DFT results

[harmonic transition-state theory on rev-vdW-DF2] cyclo[C(CHCO)CHCHCHCH]* → cyclo[C(CH)CHCHCHCH]* + CO* on the Rh(100) surface (remark: this method missed its lab check on barriers): log10 k_f(200 °C) in s⁻¹ = 7.9, log10 k_f(300 °C) in s⁻¹ = 9.0, log10 k_f(400 °C) in s⁻¹ = 9.7, log₁₀(k_−1/s⁻¹), reverse step, per site with θ = 1 for each reacting adsorbate, T = 300 °C = 3.1
[harmonic transition-state theory on RPBE//rev-vdW-DF2] RuO4* → RuO3* + O* on Ru(10-15) precovered with 8.9 CO/nm², 1.35 nm² cell (remark: the layer rearranges into a higher form than its reference, and a lower one may exist; the barrier may be too high, as the path starts above the reactants' lowest state; the search may have missed a lower arrangement of the layer; the saddle is mainly another motion than the bond's breaking; may be too fast, as any rise to the separated fragments isn't counted): log10 k_f(200 °C) in s⁻¹ = 5.1, log10 k_f(300 °C) in s⁻¹ = 6.4, log10 k_f(400 °C) in s⁻¹ = 7.4
[harmonic transition-state theory on optB88-vdW//rev-vdW-DF2] CF2O* dissociation to CF2* + O* at the (100) surface of iridium (remark: the same calculation in rev-vdW-DF2 missed its lab check on barriers): log10 k_f(200 °C) in s⁻¹ = 7.2, log10 k_f(300 °C) in s⁻¹ = 8.2, log10 k_f(400 °C) in s⁻¹ = 8.8, log₁₀(k_−1/s⁻¹), reverse step, per site with θ = 1 for each reacting adsorbate, T = 300 °C = 5.8, reactive sticking coefficient at 300 °C (log10) = -3.0
[harmonic transition-state theory on rev-vdW-DF2] H2O* → OH* + H* on Mo(321) already carrying 7.2 × 10¹⁴ Cl adatoms/cm², 1.11 nm² cell (remark: this method missed its lab check on clean surfaces' barriers): log10 k_f(200 °C) in s⁻¹ = 11.4, log10 k_f(300 °C) in s⁻¹ = 11.6, log10 k_f(400 °C) in s⁻¹ = 11.8, log₁₀(k_−1/s⁻¹), reverse step, per site with θ = 1 for each reacting adsorbate, T = 300 °C = -0.1